Q: What does DFT-r2SCAN give for Sr3NiAu in C2/m?
A: The m(Ni) is 0.22 μ_B.

Task: estimate the DFT-r2SCAN result for orthorhombic perovskite BTO.
Answer: electron effective mass m* 1.00 mₑ
As measured, BaTiO3 (P4mm) has an electron mass of 6.5 m_e.

Q: What does r2SCAN+U give for Ca3Cr3(PO4)4 in P-1?
A: The shear elastic modulus is 40.4 GPa, the Young modulus is 103 GPa, the Poisson's ratio is 0.28, the crystallographic density D_x is 3.28 g/cm^3, the hydrostatic bulk modulus is 75.7 GPa and the universal anisotropy is 0.65.

Task: estimate the DFT-HSE06 result for LaCeTi2O6 in Pmn21.
Answer: maximum magnitude of the atomic-sphere moment μ(Ce) 0.95 μ_B and maximum magnitude of the atomic-sphere moment μ(Ti) 0.67 μ_B

Task: estimate the DFT-r2SCAN result for Mg2InGa2 in P4/mbm.
Answer: atomic volume 20.2 Å³/atom

Q: What does DFT-r2SCAN give for SrCuGa2 in Cmcm?
A: The per-atom electron population of the occupied Cu(3d) states is 9.7, the centroid of the occupied Cu 3d PDOS (E_F = 0) is -3.50 eV, the per-atom electron population of the occupied Ga(4s) states is 1.3, the centroid of the occupied Ga 4s PDOS (E_F = 0) is -6.14 eV, the per-atom electron population of the occupied Ga(4p) states is 2.6 and the centroid of the occupied Ga 4p PDOS (E_F = 0) is -2.64 eV.

Q: What does DFT-r2SCAN give for SrReON2 in P1?
A: The per-atom electron population of the occupied Re(5d) states is 4.5, the centroid of the occupied Re 5d PDOS (E_F = 0) is -5.56 eV, the per-atom electron population of the occupied O(2p) states is 5.1, the centroid of the occupied O 2p PDOS (E_F = 0) is -4.21 eV, the per-atom electron population of the occupied N(2p) states is 4.1 and the centroid of the occupied N 2p PDOS (E_F = 0) is -4.46 eV.

Task: estimate the DFT-r2SCAN result for ordered Hf0.5Zr0.5CuGe2 in P4mm.
Answer: average Bader volume of Hf 14.0 Å³, average Bader volume of Zr 14.2 Å³, average Bader volume of Cu 12.8 Å³ and average Bader volume of Ge 19.2 Å³